Compound, Symmetry, Case, Functional, Remark, Surface energy σ [J/m2]
ScAlCO, "P6_3mc, #186", (10-10) surface, r2SCAN, -, 1.62
CaMo2N3, "R3m, #160", (01-12) surface, r2SCAN+rVV10, -, 1.80
BaLu2NiO5, "P4/mbm, #127", "(1 1 1) surface, spin-unpolarized", r2SCAN, may be polar, 1.60
CaPt, Pm-3m, (211) surface, r2SCAN+rVV10, -, 1.19
HfPS, P4/nmm, (001) surface, r2SCAN, -, 0.28
ottemannite tin sesquisulfide, -, (1 0 0) surface, r2SCAN+rVV10, -, 0.33
La2NH, "R-3m, #166", (10-17) surface, r2SCAN, perhaps lowered by a distortion, 0.75
HgCd2Br4Cl2, "R-3m, #166", "(0001) surface, differently terminated", r2SCAN+rVV10, -, 0.11
LiLu2Os, "Fm-3m, #225", "(1 1 1) surface, differently terminated", r2SCAN, -, 1.28
Ca2NiCu, "Fm-3m, #225", "(1 1 0) surface, spin-unpolarized", r2SCAN, -, 0.68
YAuTe, "F-43m, #216", (1 0 0) surface, r2SCAN+rVV10, perhaps lowered by a distortion, 0.58
AcIr, "Pm-3m, #221", (1 1 1) surface, PBE, -, 0.73